NaLiSe (P4/nmm, no. 129)
functional: DFT-PBEsol
shear modulus (Hill average): 20.58 GPa
Young's modulus (Hill average): 50.75 GPa
elastic constant C11: 66.69 GPa
elastic constant C12: 7.22 GPa
elastic constant C13: 20.51 GPa

TiMoVCrC2 (P4mm, no. 99)
functional: MACE-MPA-0 (machine-learned potential)
shear modulus (Hill average): 146.6 GPa
Young's modulus (Hill average): 370.5 GPa
elastic constant C11: 480.3 GPa
elastic constant C12: 234.9 GPa
elastic constant C13: 131.3 GPa
elastic constant C33: 423.9 GPa

Sr3CaN2Br2 (Pm)
functional: PET-OMAD-S (machine-learned potential)
shear modulus (Hill average): 31.39 GPa
Young's modulus (Hill average): 77.59 GPa
highest zone-centre vibration of the computed cell: 410.0 cm⁻¹
energy of mixing from Sr2NBr and Ca2NBr in the R-3m structure: 10.36 meV/atom
Poisson's ratio (Hill average): 0.236
longitudinal speed of sound in a polycrystal: 4.508 km/s

Ga7N3Sb4 (R3, no. 146)
functional: PET-OMat-S (machine-learned potential)
shear modulus (Hill average): 38.72 GPa
Young's modulus (Hill average): 98.16 GPa
elastic constant C11: 132.1 GPa
elastic constant C12: 37.48 GPa
elastic constant C13: 38.13 GPa
elastic constant C33: 141.8 GPa